Computed values

r²SCAN predicts that Cu1 Hf1 La2 S5 [No. 36] has a mean Bader charge (La) of 1.85 e, a mean Bader charge (Cu) of 0.45 e, a mean Bader charge (Hf) of 2.06 e and a mean Bader charge (S) of -1.24 e. r²SCAN predicts that N6 Np2 Pu1 U3 [No. 12] has a mean Bader charge (U) of 1.88 e, a mean Bader charge (Np) of 1.63 e, a mean Bader charge (Pu) of 1.47 e and a mean Bader charge (N) of -1.73 e. r²SCAN gives BiFeIO6 [P-31c] a mean Bader charge (Bi) of 2.09 e, a mean Bader charge (Fe) of 1.80 e, a mean Bader charge (I) of 3.11 e and a mean Bader charge (O) of -1.17 e. r²SCAN predicts that Cu1 Ni3 Se4 [No. 115] has a mean Bader charge (Cu) of 0.48 e, a mean Bader charge (Ni) of 0.45 e and a mean Bader charge (Se) of -0.46 e. r²SCAN predicts that Fe1 V3 [No. 223] has a mean Bader charge (V) of 0.48 e and a mean Bader charge (Fe) of -1.44 e. r²SCAN predicts that Os1 Tc1 [No. 187] has a mean Bader charge (Tc) of 0.28 e and a mean Bader charge (Os) of -0.28 e. r²SCAN predicts that Ti5C3As2 [R-3m] has a mean Bader charge (Ti) of 1.63 e, a mean Bader charge (C) of -1.96 e and a mean Bader charge (As) of -1.14 e. r²SCAN+U+rVV10 gives Ag1 Br6 Cr1 Tl2 [No. 14] a mean Bader charge (Tl) of 0.72 e, a mean Bader charge (Ag) of 0.58 e, a mean Bader charge (Cr) of 1.48 e and a mean Bader charge (Br) of -0.58 e. r²SCAN+rVV10 predicts that C10H10BiN11 [No. 36] has a mean Bader charge (Bi) of 1.88 e, a mean Bader charge (C) of 0.20 e, a mean Bader charge (N) of -0.43 e and a mean Bader charge (H) of 0.09 e. r²SCAN gives Ba1 O7 Te2 Zn1 [No. 40] a mean Bader charge (Ba) of 1.68 e, a mean Bader charge (Zn) of 1.39 e, a mean Bader charge (Te) of 2.86 e and a mean Bader charge (O) of -1.26 e. r²SCAN predicts that B1 Ir1 Ni2 Zn1 [No. 123] has a mean Bader charge (Ni) of 0.11 e, a mean Bader charge (Ir) of -0.62 e, a mean Bader charge (Zn) of 0.57 e and a mean Bader charge (B) of -0.16 e. r²SCAN predicts that C2 O6 Pd1 Yb1 [No. 2] has a mean Bader charge (Yb) of 2.10 e, a mean Bader charge (Pd) of 0.81 e, a mean Bader charge (C) of 2.37 e and a mean Bader charge (O) of -1.27 e. r²SCAN gives Y3CoSi2 [Pnma] a mean Bader charge (Y) of 1.56 e, a mean Bader charge (Co) of -1.07 e and a mean Bader charge (Si) of -1.80 e. r²SCAN predicts that Ga3 Y2 Zn1 [No. 44] has a mean Bader charge (Y) of 1.60 e, a mean Bader charge (Zn) of -0.60 e and a mean Bader charge (Ga) of -0.87 e. r²SCAN+rVV10 predicts that Au1 In2 Se4 [No. 82] has a mean Bader charge (Au) of 0.04 e, a mean Bader charge (In) of 1.09 e and a mean Bader charge (Se) of -0.56 e. r²SCAN gives CaCuAgGe2 [I-4m2] a mean Bader charge (Ca) of 1.42 e, a mean Bader charge (Cu) of -0.07 e, a mean Bader charge (Ag) of -0.33 e and a mean Bader charge (Ge) of -0.51 e.